First-principles data

trigonal PdCuSn₂ in P3̄m1 by DFT-HSE06 (remark: doubtful: it includes the strain energy of another functional's geometry) => formation energy per atom -0.33 eV per atom
hexagonal KSrBi in P6₃/mmc by DFT-HSE06 (remark: doubtful: it includes the strain energy of another functional's geometry) => formation energy per atom -0.80 eV per atom
triclinic ordered BeSiP₀.₅Sb₀.₅As in P1 by DFT-PBEsol => formation energy per atom -0.12 eV per atom
trigonal LuH₃ by vdW-DF-C09 (remark: doubtful: it includes the strain energy of another functional's geometry) => formation energy per atom -0.75 eV per atom